{"formula": "MnFeGe", "sg": "#164", "xc": "DFT-PBE", "volume [Å³ per atom]": 12.3}
{"formula": "La3Au4Ge4", "sg": "#71", "case": "spin-paired calculation", "xc": "DFT-PBE", "volume [Å³ per atom]": 22.5}
{"formula": "Ti5Zn4B10", "sg": "#156", "xc": "DFT-PBE", "volume [Å³ per atom]": 10.3}
{"formula": "BaPtSn3", "sg": "#107", "xc": "DFT-r2SCAN", "volume [Å³ per atom]": 27.1}